First-principles data

formula & theory & remark & log10 kf(200 °C) in s⁻¹ & log10 kf(300 °C) in s⁻¹ & log10 kf(400 °C) in s⁻¹ & log₁₀(k_−1/s⁻¹), reverse step, per site with θ = 1 for each reacting adsorbate, T = 300 °C & reactive sticking coefficient at 300 °C (log10) \\
\hline
the reaction CH3NH2* → CH3NH* + H* on Ru(10-11) & harmonic transition-state theory on rev-vdW-DF2 & this method missed its lab check on barriers & 5.0 & 6.3 & 7.2 & 1.7 & 0.0 \\
MoO2Br2* → MoO2Br* + Br* on Mo(111) & harmonic transition-state theory on RPBE//rev-vdW-DF2 & the barrier may be too low, as DFT didn't follow the whole path; it probably has a faster way to split & 12.0 & 12.1 & 12.1 & 5.7 & 0.0 \\